First-principles data

According to ωB97X-D3(BJ), gaseous Ti(OMe)4(SMe2)⁺ (doublet, cation of: (dimethyl sulfide)tetramethoxotitanium) has a highest Hirshfeld spin population on one methoxo ligand of 0.22 and a Hirshfeld spin population on the dimethyl sulfide ligand of 0.75.